Computed values

## K4Nb3O10 (I4/mmm)
DFT (r2SCAN) results
volume: 14.0 A^3/atom

## double perovskite Sr2MgUO6
DFT (r2SCAN) results
ρ: 6.42 g cm⁻³
formation energy with respect to competing phases: 9 meV per atom
cohesive energy per atom: 6.09 eV per atom

## Ti3AsN (Cmcm)
DFT-PBEsol results
ρ: 5.97 g cm⁻³
formation energy with respect to competing phases: -44 meV per atom
DOS(EF): 0.47 per eV per atom

## WMo7 (R-3m), (02-21) surface
DFT (r2SCAN) results
specific surface energy: 3.23 J/m^2

## Bi2P4O13 (C2/c)
DFT (r2SCAN) results
E_form: -2.15 eV per atom

## Cu2HgGeSeS3 (Cm)
the study of doping limits (r2SCAN, against HSE06's band edges) results
n-type Fermi-level limit below EC: 0.141 eV
p-type doping limit relative to the valence band maximum: 0.17 eV

## Hf3GeO8 (I-42m)
hybrid DFT (HSE06) results
computed bandgap: 6.38 eV

## (02-21)-oriented Zr2VAl3 surface (R-3m)
DFT (r2SCAN) results
specific surface energy: 1.93 J/m^2

## ZrPd7As2 (I4/mmm)
DFT (r2SCAN) results
ρ: 9.92 g cm⁻³
formation energy with respect to competing phases: 12 meV per atom
cohesive energy per atom: 4.58 eV per atom
DOS(EF): 0.45 per eV per atom

## SrO2 (I4/mmm)
DD-r2SCANH with spin-orbit coupling results
difference between the lowest direct and fundamental band gaps (E_dir − Eg) in DD-r2SCANH: 0.00 eV

## TaW3BeB3 (Pmm2)
DFT (r2SCAN) results
E_form: -0.50 eV per atom

## Cr7(PO4)6 (P-1)
hybrid DFT (HSE06) results
computed bandgap: 2.18 eV